hybrid DFT (HSE06) predicts that a (001)-oriented surface of perovskite GdVO3 (film thickness 5.3 Å) (remark: not the ground state; doubtful: it includes the strain energy of another functional's geometry) has a specific surface energy of 1.42 J/m2.
DFT (PBEsol) gives a (10-10)-oriented surface of HCoO2 (R-3m, #166) (film thickness 8.2 Å) a specific surface energy of 2.45 J/m2.